{"formula": "orthorhombic ordered Cd0.75Hg0.25S", "sg": "Amm2", "case": "under biaxial strain of +1.5% in the (010) plane", "xc": "PBEsol", "cell volume per atom [Å3/atom]": 26.6}
{"formula": "monoclinic C28H22O2S4", "sg": "P21/c", "case": "under 1 GPa pressure", "xc": "rVV10", "remark": "without LO-TO splitting", "highest Γ-point phonon frequency [cm-1]": 3167}
{"formula": "tetragonal Zr2Ti4TaMoGe4", "sg": "I4mm", "xc": "r2SCAN", "computed E_gap [eV]": 0.00}
{"formula": "orthorhombic Fe3PtPdNi7", "sg": "Fmmm", "case": "Fmmm-ordered, unlike-pair fraction 100%", "xc": "PET-OMat-S (machine-learned potential)", "cell volume per atom [Å3/atom]": 11.9}
{"formula": "cubic carbon ditelluride (CTe2)", "sg": "Pa-3", "xc": "MS-PBEl", "remark": "doubtful: it includes the strain energy of another functional's geometry", "ΔE relative to Ibam [meV per atom]": 282.8}
{"formula": "MnCu5As", "sg": "P4/mmm", "xc": "LDA", "electronic density of states near the Fermi level (within about 0.2 eV) [states/eV per atom]": 0.578, "spin polarisation near the Fermi level [%]": -30.49, "maximum site-projected spin moment [Bohr magnetons]": 3.500}
{"formula": "hexagonal PdNi5", "sg": "P-62m", "xc": "SevenNet-0 (machine-learned potential)", "cell volume per atom [Å3/atom]": 11.6}
{"formula": "tetragonal PdAuSn4", "sg": "P4/mmm", "xc": "PET-OMat-S (machine-learned potential)", "cell volume per atom [Å3/atom]": 24.9}